{"formula": "orthorhombic NbReS₂Te₂", "sg": "Imm2, #44", "case": "neutral antisite Te on the S sublattice (next to 1 Nb and 2 Re), 36-atom cell, μi = μi(pure element)", "xc": "GGA-PBEsol", "formation energy [eV]": 1.2}
{"formula": "orthorhombic Pb₃SnSe₃Te", "sg": "Amm2, #38", "case": "neutral missing Te atom, 32-atom cell, μi = μi(pure element)", "xc": "mBEEF", "remark": "doubtful: it includes the strain energy of another functional's geometry", "formation energy [eV]": 2.1}